In-site-doped InN (P63mc, [Ge]/([Ge]+[In]) = 6.25%, N_Ge = 2.0×10²¹ cm⁻³), without spin-orbit coupling, periodic arrangement of neutral dopant atoms, undoped bulk r2SCAN cell dimensions | HSE06 on r2SCAN geometries (remark: not checked against measurements) | Fermi level above the conduction band edge (undoped host with as many electrons in rigid bands) 2.099 eV | density of states at the Fermi level (undoped host with as many electrons in rigid bands) 2.7e+21 per eV per cm³
adsorbed CH₃ on CoSi(100) (mixed Co/Si termination, Co precoverage 20.5 nm⁻²), lateral cell area: 1.17 nm² | rev-vdW-DF2 (remark: this method missed its lab check on clean surfaces) | adsorption energy (negative if bound) -2.34 eV | change in adsorption energy from the clean surface (positive if weaker) -0.04 eV
reaction cyclo[CH2CH2CH2CHCH]* → cyclo[CH2CH2CHCHCH]* + H* on Mo/N-terminated β-Mo2N(001) | RPBE//rev-vdW-DF2 | activation barrier from the adsorbed reactant 0.60 eV | energy of the transition state relative to the gas-phase reactant 0.35 eV
hexagonal AlCV₂ in P6₃/mmc, MAX phase, uniaxial tension along [10-10], all other stress components relaxed | RPBE (remark: not checked against measurements) | engineering tensile strain at the peak stress 25 %
o-HfO₂ in Pca2₁, zirconium substitutional on hafnium, charge -1, spin 1/2, about C1 symmetry, nucleus: Hf with 7 O at 2.04 to 2.27 Å, 3.52 Å from the atom with the most spin | HSE06 (remark: hardly checked against measurements for such a metal; the electron may be partly the host's own; the isotropic part lacks core polarization) | isotropic ¹⁷⁷Hf hyperfine coupling a 15.6 MHz | axial ¹⁷⁷Hf hyperfine coupling b (A∥ = a + 2b) 0.42 MHz
Ge at the coincidence-site interface joining Mo(110) to TiN(001), solute coverage 1 atom per 0.84 nm², 12:10 coincidence cell, 26.2° rotation, TiN strained -1.9% and -4.1% | RPBE (remark: the same calculation in r2SCAN missed its lab check; an idealized interface, with no sites tried inside the TiN; the fracture surfaces are metastable) | Rice-Wang change in the work of separation per solute atom (negative if embrittling) (solute on the Mo fracture surface) -1.73 eV
H/Ge(001)-(2×1), H-covered everywhere but the reaction site, reaction AsH3(g) → AsH2* + H* (dissociative adsorption; AsH2 goes to the Ge atom and H to the Sn atom) at the two atoms of one dimer (bare Ge and bare Sn), lateral cell area of 2.56 nm² | transition-state theory on rev-vdW-DF2//r2SCAN+rVV10 (remark: r2SCAN+rVV10 missed its lab check on barriers; a lower path may exist) | log10 of the rate of crossing the barrier in s⁻¹ (from the gas at 1 Torr, per free site, 300 °C) 0.3 | log10 of the rate of crossing the barrier in s⁻¹ (from the gas at 1 Torr, per free site, 400 °C) 0.6 | log10 of the rate of crossing the barrier in s⁻¹ (from the gas at 1 Torr, per free site, 500 °C) 0.8 | log10 of the rate constant of crossing the barrier in s⁻¹ (from the adsorbed state, 300 °C) 5.7 | log10 of the rate constant of crossing the barrier in s⁻¹ (from the adsorbed state, 400 °C) 6.7 | log10 of the rate constant of crossing the barrier in s⁻¹ (from the adsorbed state, 500 °C) 7.4
monoclinic O₂Zr, complex formed by the oxygen vacancy and a titanium substitutional on zirconium, minimum-energy configuration at every charge state | r2SCAN (remark: the supercell may bias an open shell's anisotropy; not checked against measurements) | lowest principal value of the elastic dipole (positive if it expands the crystal) (charge +1, Fermi level at the valence band top) -10.9 eV | middle principal value of the elastic dipole (positive if it expands the crystal) (charge +1, Fermi level at the valence band top) -4.2 eV | highest principal value of the elastic dipole (positive if it expands the crystal) (charge +1, Fermi level at the valence band top) -3.0 eV
β-Ga₂O₃, complex formed by the gallium vacancy and a beryllium substitutional on gallium, charge -1, spin 1/2, on the Ga site with 4 O at a mean 1.84 Å and the Ga site with 6 O at a mean 2.00 Å, about C1 symmetry, nucleus: Ga with 4 O at 1.80 to 1.97 Å, 2.78 Å from the atom with the most spin | r2SCAN on HSE06 geometries (remark: this charge is never the stable one; the ground state is unsure) | quadrupole coupling eQVzz/h of ⁶⁹Ga 46.6 MHz | net spin on the atom (in its Voronoi cell) -0.002 electrons
amorphous In-Zn-O with In:Zn = 1:2, O atom (bonded to 2 In and 2 Zn; 3.94 Å from the defect) (the lower in coupling of 2 such) at an O vacancy holding two H (charge +2; as one H on metal and a hydroxyl; the missing O was bonded to 2 In and 2 Zn; nearest metals In at 2.1 Å, Zn at 2.1 Å, Zn at 2.4 Å, In at 2.8 Å and Zn at 3.0 Å) | LAK on r2SCAN geometries (remark: such values missed their lab check; a learned potential made the glass) | quadrupole coupling C_Q of ¹⁷O -2.26 MHz
In₂O₃ in non-crystalline form, reaction In-O + NH3 → In-NH2 + H-O of one molecule with one In-O bond, one In–O bond (2.1 Å, chosen for a low saddle-point energy), In under attack 5-fold coordinated by O, leaving O 4-fold by In at 109°, 122° and 123° to the bond | rev-vdW-DF2 on r2SCAN+rVV10 geometries (remark: barely checked against measurements; a learned potential made the glass; other bonds change too; probably about 0.2 eV too low, to judge by coupled cluster on molecules; the search is unsure in glasses with a metal; leaves out any barrier to the bond's final parting; includes a lasting rearrangement of the glass) | transition-state energy (relative to the free gas and the empty glass) 1.20 eV
w-AlN, strontium substitutional on aluminum, M_tot = 3 μ_B at q = +2, M_tot = 2 μ_B at q = +1, metastable state at q = +1 | HISS (remark: the spin is unsure; this method missed its lab check) | transition level above valence band (+2/+1) 0.68 eV | transition level below conduction band (+2/+1) 5.93 eV
shorted capacitor of monoclinic (P21/c) Hf0.5Zr0.5O2 (001) between Ni(001) electrodes, 8 cation planes thick, ordered alloy, clamped to the polar phase's lattice, twofold axis a along the polar phase's long axis, fcc Ni strained to fit the film, abrupt single-domain model | PBEsol on r2SCAN+rVV10 geometries (remark: not checked against measurements) | energy relative to the same capacitor with a polar film -65 meV per formula unit | part of the energy relative to the polar capacitor that comes from the two interfaces and the field -0.16 J/m²
monoclinic Al₇BN₈ in Cm, nickel substitutional on boron, ordered alloy | DD-RSH-CAM | distance from the Ni atom to its nearest neighbour, N (charge +3) 1.89 Å | displacement of the Ni atom from the lattice site (charge +3) 0.17 Å | distance from the Ni atom to its nearest neighbour, N (charge 0) 1.94 Å | displacement of the Ni atom from the lattice site (charge 0) 0.07 Å | distance from the Ni atom to its nearest neighbour, N (charge -1) 2.06 Å | displacement of the Ni atom from the lattice site (charge -1) 0.11 Å
an adatom of Ni on free-standing monolayer MoS2 (2H) under 2% biaxial tension | HSE06 (remark: a hybrid suits the metal reservoir poorly; not checked against measurements) | formation energy when neutral (from fcc Ni) 1.41 eV
HfZrO4 in Pc, C on O's site next to Sc on Hf's site, polar orthorhombic phase, Hf and Zr in alternate (001) planes, charge -1, at a 3-fold site of O, C1 symmetry, local vibrational mode: the only one, mainly a stretch of O-C | r2SCAN (remark: may lie within the host's longitudinal optical band) | share of the mode's kinetic energy (on the defect's C) 0.65 | share of the mode's kinetic energy (on an O 1.52 Å from the defect's C) 0.23